Calculated properties

According to BEEF-vdW, a two-dimensional crystal of PbBi2S4 (space group R-3m) (2-layer stack) has an electron affinity of 5.5 eV.

According to HSEsol, gallium on the tin site (GaSn) in Pd9CuSn2 (space group P4/mmm) (1 out of 4) has an average DOS within approximately ±0.4 eV of the Fermi level of 0.559 states/eV per atom.

According to DFT (PBEsol), a neutral nickel monovacancy (VNi) (next to 2 Ni, 2 Pt and 8 Zn) in PtNi3Zn4 (space group Pmmm) (relative to the pure elements, supercell of 32 atoms) has a formation energy of 1.1 eV.

According to r2SCAN+D3(BJ), arsenic on the sulfur site (AsS) (site 2 of 3) in In6TeS3Se2 (space group P3m1) (1 out of 9) has a cell length a of 4.022 Å, a c of 24.72 Å, a ⟨d⟩ from the doped site to its 3 NNs of 2.603 Å and an atomic volume change ΔΩ/Ω0 of -0.192 %.

At the r2SCAN meta-GGA level, bismuth on the cadmium site (BiCd) in Cu2CdGeS3Se (space group Cm) (1 out of 4) shows an energy of substitution of 2.3 eV.

According to DFT-LDA, sulfur on the selenium site (SSe) (4-fold site) in NaSe2 (sodium tetraselenide) (space group I-42d) (1 out of 32) (remark: doubtful: it includes the strain energy of another functional's geometry) has an energy of substitution of -0.2 eV.

According to DFT (PBEsol), Sc3MnAl3Si2 (space group P-62m) (remark: not the ground state) has a lowest zone-centre optic mode frequency (negative when imaginary) of 120.8 cm⁻¹.

According to r2SCAN meta-GGA, a neutral K interstitial in KCuTe (space group P-6m2) (24-atom cell, from the pure elements) has a formation energy of 1.7 eV.

At the r2SCAN meta-GGA level, gallium on the tin site (GaSn) in cubic antiperovskite Ba3SnN (1 out of 8) shows a cell length a of 5.534 Å, a ⟨d⟩ from the doped site to its 12 NNs of 3.975 Å and an atomic volume change ΔΩ/Ω0 of 0.030 %.

According to r2SCAN meta-GGA, a neutral platinum monovacancy (VPt) (next to 4 Mo and 8 W) in ordered W1.5Mo1.5Pt (space group P-4m2) (cell size N_atoms = 32) has an average DOS within approximately ±0.4 eV of the Fermi level of 0.823 states/eV per atom.

According to DFT (PBEsol), the (110) Li2PtAl surface (space group F-43m) (film thickness 12.7 Å) has a surface energy per unit area of 1.2 J m⁻².

According to DFT (PBEsol), the (11-20) TiNiAl2 surface (space group P3m1) (film thickness 7.0 Å) has a surface energy per unit area of 1.4 J m⁻².

According to DFT (PBEsol), CdHgGeTe4 (space group C2) has a harmonic mean of the directional hole effective masses of 0.159 mₑ and an excess enthalpy over a mechanical mixture of I-42m Hg2GeTe4 and I-42m Cd2GeTe4 of 0.951 meV/atom.

At the optB88-vdW level, the (110) Y2CuGa surface (space group Fm-3m) (film thickness 9.9 Å) (remark: doubtful: it includes the strain energy of another functional's geometry) shows a surface energy per unit area of 1.2 J m⁻².

At the PBEsol+SOC level, the (101) La3Cr2N6 surface (space group I4/mmm) (film thickness 3.7 Å) shows a surface energy per unit area of 1.2 J m⁻².

According to r2SCAN meta-GGA, mercury on the zinc site (HgZn) in BaZn2Si2O7 (space group Cmcm) (x_Hg = 8.33%) has a calculated widest band gap in the vicinity of the Fermi level of 3.461 eV and a calculated occupied-unoccupied gap of 3.461 eV.